Task: estimate the HSE06 result for zirconium-site vanadium in monoclinic ZrO$_{2}$ (P2$_{1}$/c) (charge 0, spin 1/2, about C1 symmetry, nucleus: Zr with 7 O at 2.07 to 2.28 Å, 3.31 Å from the atom with the most spin) (remark: hardly checked against measurements for such a metal; the isotropic part is numerically unsure by about 3 MHz; the isotropic part lacks core polarization).
Answer: ⁹¹Zr isotropic hyperfine coupling constant -7.58 MHz